{"compound": "SiO₂/Co₃Mo interface", "method": "r2SCAN with HSE06 band edges", "remark": "a learned potential made the glass; doubtful", "hole barrier [eV]": 5.082}
{"compound": "film of Al(111) on NiTiO₃(0001)", "method": "r2SCAN+rVV10 with HSE06 band edges", "remark": "this method failed a lab check: a barrier's change between two metals on one substrate", "electron barrier [eV]": 0.96, "hole barrier [eV]": 3.21}